Calculated properties

crystal  space group  case  method  remark  classical energy barrier to three-dimensional migration (no ZPE) [eV]  ZPE-corrected 3D migration barrier (ZPE from r2SCAN) [eV]
tetragonal intermetallic Ru2Al3  I4/mmm  chlorine hopping between interstitial positions  r²SCAN+rVV10 on rescaled r²SCAN geometries  not checked against measurements; reaching this path from the most stable site may cost more  2.95  2.94